RPBE run on LiNa₂F₃ (P-3m1, #164), +2% biaxial (0001) strain at constant perpendicular cell length finished: energy relative to the unstrained cell = 2.881 meV/atom, mean in-plane stress, positive in tension = 1.886 GPa
CHGNet 0.3.0 (machine-learned potential) run on Al₂BaB₂O₇ (R32, #155), +3% biaxial (0001) strain at constant perpendicular cell length finished: energy relative to the unstrained cell = 14.95 meV/atom, mean in-plane stress, positive in tension = 4.740 GPa
MACE-MPA-0 (machine-learned potential) run on tungstia (WO₃) (Cmcm, #63), uniaxial ε_[100] = -3%, ε⊥ = 0 finished: energy relative to the unstrained cell = 11.08 meV/atom, uniaxial stress, positive in tension = -8.673 GPa
PET-MAD-S 1.6+D3(BJ) (machine-learned potential) run on Li2NbBiO6 (R3), -1.5% biaxial strain in the (0001) plane, other dimensions held finished: energy relative to the unstrained cell = 4.675 meV/atom, mean in-plane stress, positive in tension = -4.445 GPa
PBEsol run on hexagonal-diamond germanium (P6₃/mmc, #194), biaxial ε∥ = +1.5%, (0001) plane finished: energy relative to the unstrained cell = 4.923 meV/atom, mean in-plane stress, positive in tension = 2.273 GPa
PBE run on Hf3NbN4 (R-3m), -1% biaxial strain in the (0001) plane finished: energy relative to the unstrained cell = 3.400 meV/atom, mean in-plane stress, positive in tension = -4.595 GPa
PET-OMAD-S (machine-learned potential) run on Zn3In2Si3N8 (Pm), -0.5% uniaxial strain along [100] finished: energy relative to the unstrained cell = 0.192 meV/atom, uniaxial stress, positive in tension = -1.063 GPa
PET-MAD-S 1.6 (machine-learned potential) run on Hf3Zr2N5 (R-3m), +2% biaxial strain in the (0001) plane finished: energy relative to the unstrained cell = 10.48 meV/atom, mean in-plane stress, positive in tension = 7.083 GPa
non-SCC DFTB (tight binding) run on silicon(IV) oxide (SiO₂) (P1, #1), biaxial ε∥ = +1%, (001) plane finished: energy relative to the unstrained cell = 0.878 meV/atom, mean in-plane stress, positive in tension = 0.934 GPa
rVV10 run on HfSeO, two-dimensional crystal, in-plane strain: +2%, biaxial finished: energy relative to the unstrained cell = 12.88 meV/atom, mean in-plane stress, positive in tension = 2.707 N/m
PET-MAD-S 1.6 (machine-learned potential) run on PdPtCo2O4 (P2/m), +1.5% biaxial strain in the (010) plane finished: energy relative to the unstrained cell = 7.557 meV/atom, mean in-plane stress, positive in tension = 7.761 GPa
MACE-MPA-0 (machine-learned potential) run on AlGaIn₂O₆ (P-6m2, #187), biaxial ε∥ = +2.4%, (0001) plane finished: energy relative to the unstrained cell = 11.25 meV/atom, mean in-plane stress, positive in tension = 6.189 GPa